Computed values

At the ωB97X-D3(BJ) level, an intermediate of the gas-phase abstraction RhCl3 + CH3 → RhCl2 + CH3Cl (doublet, with both the old and the new bonds) shows a Rh-Cl distance (bond that the reaction breaks) of 2.30 Å, a Rh-Cl Mayer bond order (bond that the reaction breaks) of 0.58, a C-Cl distance (bond that the reaction forms) of 1.79 Å and a C-Cl Mayer bond order (bond that the reaction forms) of 0.90.